DFT results

We ran rev-vdW-DF2//r²SCAN+rVV10 on the reaction O-AlMe(OiPr)* + N2O → O-Al(OMe)(OiPr)* + N2 (oxidant's insertion; following O-H* + AlMe2(OiPr) → O-AlMe(OiPr)* + CH4; the grafted Al is bonded to one O and one OH of the surface) on hydroxylated α-phase Al2O3(0001) at 15.3 bridging OH per nm² (lateral cell size 1.37 nm²) (remark: not checked against measurements) and found that its adsorption energy before reaction (negative if bound) is -0.34 eV, its reaction energy (from the separated reactants to the separated products) is -3.05 eV, its reaction energy (from the separated reactants to the adsorbed products, before desorption) is -3.23 eV and its desorption energy of the gaseous product is 0.19 eV.